According to PBEsol, the beta-platinic oxide (110) surface (Pnnm) (film 15.9 angstroms in thickness) has a surface energy per unit area of 1.29 J/m2.

According to optB88-vdW, a neutral B-on-Ru antisite in Mg3Ru3Ga2B (P-62m) (27-atom cell, from the pure elements) (remark: doubtful: it includes the strain energy of another functional's geometry) has an E_f of 1.41 eV.

At the TASK level, KRbSn₂S₃ (R-3m) (remark: doubtful) shows a hole effective mass (harmonic mean over directions) of 0.481 m_0.

According to HSE06, the Mg₄La₂AuAg (110) surface (Amm2) (film 6.0 angstroms in thickness) (remark: doubtful) has an electronic density of states near the Fermi level (within about 0.2 eV) of 0.621 states/eV per atom.